DFT results

LaCu4As3 (P4/mmm, No. 123) | r2SCAN | spectral position of the reflectivity minimum: 430 nm | reflectance at the local minimum of the reflection spectrum: 37 %
Y3MgRhPt2Zn2 (Amm2) | r2SCAN | spectral position of the reflectivity minimum: 520 nm | reflectance at the local minimum of the reflection spectrum: 42 %
YSc4Cu5 (P4/mmm) | r2SCAN | spectral position of the reflectivity minimum: 450 nm | reflectance at the local minimum of the reflection spectrum: 30 %
Y3Pd8Ag (R3m, No. 160) | r2SCAN | spectral position of the reflectivity minimum: 700 nm | reflectance at the local minimum of the reflection spectrum: 51 %
La2Ir3CuGa4 (P-4m2) | r2SCAN | spectral position of the reflectivity minimum: 620 nm | reflectance at the local minimum of the reflection spectrum: 51 %
ZrIr5P (P4/mmm, No. 123) | r2SCAN | spectral position of the reflectivity minimum: 570 nm | reflectance at the local minimum of the reflection spectrum: 44 %
PaOsSn (P-62m, No. 189) | r2SCAN | spectral position of the reflectivity minimum: 720 nm | reflectance at the local minimum of the reflection spectrum: 49 %
Ti4Ta2Si3C3 (C2/c, No. 15) | r2SCAN | spectral position of the reflectivity minimum: 400 nm | reflectance at the local minimum of the reflection spectrum: 44 %
V3W2 (C2/m, No. 12) | r2SCAN | spectral position of the reflectivity minimum: 410 nm | reflectance at the local minimum of the reflection spectrum: 52 %
Co4ZnAl5 (P4/mmm, No. 123) | r2SCAN | spectral position of the reflectivity minimum: 610 nm | reflectance at the local minimum of the reflection spectrum: 51 %
Sc6In2C (Fm-3m) | r2SCAN | spectral position of the reflectivity minimum: 480 nm | reflectance at the local minimum of the reflection spectrum: 40 %
Sc2InSe4 (Cmcm, No. 63) | r2SCAN | spectral position of the reflectivity minimum: 700 nm | reflectance at the local minimum of the reflection spectrum: 29 %
Ca2CuN (Cmcm, No. 63) | r2SCAN | spectral position of the reflectivity minimum: 540 nm | reflectance at the local minimum of the reflection spectrum: 39 %
Tb2Pd2Sn (P4/mbm, No. 127) | r2SCAN | spectral position of the reflectivity minimum: 530 nm | reflectance at the local minimum of the reflection spectrum: 46 %
La3PdAu2 (Cmmm, No. 65) | r2SCAN | spectral position of the reflectivity minimum: 720 nm | reflectance at the local minimum of the reflection spectrum: 47 %
Sc3Ni2IrAl3 (P-62m, No. 189) | r2SCAN | spectral position of the reflectivity minimum: 440 nm | reflectance at the local minimum of the reflection spectrum: 46 %
Hf3Zr (Imm2, No. 44) | r2SCAN | spectral position of the reflectivity minimum: 660 nm | reflectance at the local minimum of the reflection spectrum: 55 %
Tm5Pt3 (P63/mcm, No. 193) | r2SCAN | spectral position of the reflectivity minimum: 480 nm | reflectance at the local minimum of the reflection spectrum: 51 %
La5SnTe4 (I4/m, No. 87) | r2SCAN+rVV10 | spectral position of the reflectivity minimum: 400 nm | reflectance at the local minimum of the reflection spectrum: 23 %
ReOF3 (P42/mnm, No. 136) | r2SCAN+rVV10 | spectral position of the reflectivity minimum: 470 nm | reflectance at the local minimum of the reflection spectrum: 13 %
Ru4Rh4Pt (I4/mmm) | r2SCAN | spectral position of the reflectivity minimum: 390 nm | reflectance at the local minimum of the reflection spectrum: 75 %
Fe15Co (Pm-3m, No. 221) | r2SCAN | spectral position of the reflectivity minimum: 390 nm | reflectance at the local minimum of the reflection spectrum: 47 %
SrCoZn2Ga (P4/mmm, No. 123) | r2SCAN | spectral position of the reflectivity minimum: 480 nm | reflectance at the local minimum of the reflection spectrum: 48 %
Sc2MgRh4Ga (R-3m, No. 166) | r2SCAN | spectral position of the reflectivity minimum: 550 nm | reflectance at the local minimum of the reflection spectrum: 42 %
PrGa6 (P4/nbm, No. 125) | r2SCAN | spectral position of the reflectivity minimum: 470 nm | reflectance at the local minimum of the reflection spectrum: 62 %
CaMgZn (P-62m, No. 189) | r2SCAN | spectral position of the reflectivity minimum: 610 nm | reflectance at the local minimum of the reflection spectrum: 65 %
NbAuBi (I4/mmm, No. 139) | r2SCAN | spectral position of the reflectivity minimum: 620 nm | reflectance at the local minimum of the reflection spectrum: 48 %
Au2Zn3 (P-3m1, No. 164) | r2SCAN | spectral position of the reflectivity minimum: 660 nm | reflectance at the local minimum of the reflection spectrum: 60 %
Y2Rh6BC (Fm-3m, No. 225) | r2SCAN | spectral position of the reflectivity minimum: 580 nm | reflectance at the local minimum of the reflection spectrum: 52 %
Ba2AuGa3 (Fmmm, No. 69) | r2SCAN | spectral position of the reflectivity minimum: 490 nm | reflectance at the local minimum of the reflection spectrum: 30 %
ThCu2Ge2 (I4/mmm) | r2SCAN | spectral position of the reflectivity minimum: 660 nm | reflectance at the local minimum of the reflection spectrum: 51 %
ScAuAs2 (P4/nmm) | r2SCAN | spectral position of the reflectivity minimum: 500 nm | reflectance at the local minimum of the reflection spectrum: 50 %